Computed values

- Cs13Fe2O5 (P321): PBEsol largest atomic moment 3.10 μB, magnetisation 0.00 T, size of the spin polarisation at Fermi level 0.0 %, lead of parallel spins over the best other order -397 meV per magnetic atom
- Cu6Fe2SnS8 (P-4m2): r2SCAN density 4.73 g/cm³, energy above competing phases 4 meV/atom, cohesive energy 3.95 eV/atom; vs measured: density = 4.66 g/cm³ (mawsonite)
- NiAs-type BeTe (P63/mmc): HSE06 computed band gap 0.00 eV; vs measured: BeTe (F-43m): band gap = 2.8 eV
- VScH6 (P4/mmm): PBEsol volume 5.6 Å³/atom
- Ni6As (R-3): PBE energy of formation -0.07 eV/atom
- PdTa2Se (C2/m): r2SCAN energy of formation -0.35 eV/atom
- Fe3HfB2 (P6/mmm): PBE computed band gap 0.00 eV
- Co2FeB (Pnma): r2SCAN largest atomic moment 2.79 μB, magnetisation 1.70 T, size of the spin polarisation at Fermi level 55 %, lead of parallel spins over the best other order 167 meV per magnetic atom
- ZrFeI3Cl3 (R3): r2SCAN+rVV10 energy of formation -1.25 eV/atom
- Hg3Tl2Se4 (Pnna): r2SCAN+rVV10 energy of formation -0.31 eV/atom
- Gd2CBr (P63/mmc): r2SCAN shear modulus 46.1 GPa, Young's modulus 114 GPa
- TiSi5O12 (I-4m2): r2SCAN computed least direct gap 5.24 eV
- Cu4PdYb (F-43m): r2SCAN bulk modulus 125 GPa
- RhMnCdO4 (Imma): r2SCAN energy of formation -1.44 eV/atom
- SrFeS2O8 (C2/m): r2SCAN+U density 3.48 g/cm³, energy above competing phases 16 meV/atom
- RbV3S2O14H6 (R-3m): r2SCAN+U volume 10.6 Å³/atom